| crystal | case | theory | remark | result |
|---|---|---|---|---|
| reconstructed bare monoclinic HfO2(001) with 8.5 nm⁻² of O sites then each taken by 2 F | recoil ejection of HfF5 from the surface, outward-normal kick to the whole HfF5 group incl. shared ligands, 1 Hf-O, 1 Hf-F and 5 F-Hf bonds to the surface, Hf 1.57 Å below the highest atom, 1.06 nm² cell, 0 K | r²SCAN | not checked against measurements | frozen-geometry removal energy E_rem of neutral HfF5 14.07 eV |
| p(2×2)-reconstructed Si(100) slab (initially adsorbate-free, tilted dimers) with H added at a surface density of 8.5 nm⁻² | recoil ejection of H from the surface, 1.18 nm² slab at 0 K, outermost H launched along the outward normal, 1 bond to substrate Si | r2SCAN+rVV10 on r2SCAN geometries | the same calculation in r2SCAN missed its lab check on differences between elements' cohesive energies | unrelaxed binding energy of H (cost of removal as a neutral atom, all atoms fixed) 3.52 eV |
| Si0.5Ge0.5(100)-(2×1):H surface (initially one H per dimer atom) with HF added at a coverage of 3.3 nm⁻² | recoil ejection of GeHSiF3 from the surface, whole GeHSiF3 group kicked along the outward surface normal, 2 Ge–Ge bonds to the surface, group's Ge atom 3.13 Å below the topmost atom, 1.22 nm² cell, 0 K | RPBE on r2SCAN geometries | not checked against measurements | frozen-geometry removal energy E_rem of neutral GeHSiF3 3.21 eV |
| (110)-oriented aluminum with 2.2 × 10¹⁴ fluorine atoms/cm² added to its bare surface | recoil ejection of AlF from the surface, whole AlF group kicked along the outward surface normal, 7 Al–Al bonds to the surface, group's Al atom 1.67 Å below the topmost atom, 0.90 nm² cell, 0 K | RPBE on r2SCAN geometries | the same calculation in r2SCAN missed its lab check on differences between elements' cohesive energies | frozen-geometry removal energy E_rem of neutral AlF 1.68 eV |